Simulation summary

H interstitial near SiO2 on polar-face 4H-SiC, 0.3 Å into the amorphous SiO2 from interface 2, the C face, (000-1), of 4H-SiC against SiO2, bonded to 1 C + 1 Si at charge +1, bonded to 1 Si at charge -1 by hybrid DFT (HSE06) (remark: one site in one model; shallow levels aren't counted; its depth differs with its charge) → lowest-formation-energy charge state with the Fermi level at the valence band edge of 4H-SiC 1 e, equilibrium charge state at EF = EC in 4H-SiC -1 e